[r²SCAN] C3 Nb4 Sc2 Sn3 (C2/c): states at the Fermi level = 0.44 per eV per atom
[r²SCAN] N2 S1 Sb1 Ti4 (P6̄m2): states at the Fermi level = 0.47 per eV per atom
[r²SCAN] Cu1 Mg1 Pd1 Si1 (F4̄3m): states at the Fermi level = 0.25 per eV per atom
[r²SCAN] CuTe2 (Pa-3): states at the Fermi level = 0.60 per eV per atom
[r²SCAN] MnCoAlSi (Pmmm): states at the Fermi level = 0.34 per eV per atom
[r2SCAN+rVV10] Au1 I3 Sr3 (P2₁/m): states at the Fermi level = 0.13 per eV per atom
[r²SCAN] Ge1 Pd4 (P1̄): states at the Fermi level = 0.47 per eV per atom
[r²SCAN] Cu2 La1 Mg1 (R3̄m): states at the Fermi level = 0.70 per eV per atom
[r²SCAN] Ag7 Pd5 (C2/m): states at the Fermi level = 0.29 per eV per atom
[r²SCAN] Sc3Pd4 (R-3): states at the Fermi level = 0.48 per eV per atom
[r²SCAN] Rh2 Sb1 Sn1 Sr1 (P4/nmm): states at the Fermi level = 0.72 per eV per atom
[r²SCAN] SrAg8Al4 (I4/mmm): states at the Fermi level = 0.28 per eV per atom